At the HSE06 level, a C dopant on an O site complexed with a Si dopant on a Hf site in baddeleyite-type HfO2 (remark: C_O–Si_Hf(+6) has rearranged away from the named sites; C_O–Si_Hf(+6) may not be converged; the host may rearrange around C_O(+6); C_O(+6) may not be converged) shows an association energy (C(O)^•••••• + Si(Hf)^× -> (C(O)-Si(Hf))^••••••, energy cost of separating the pair) of 2.62 eV.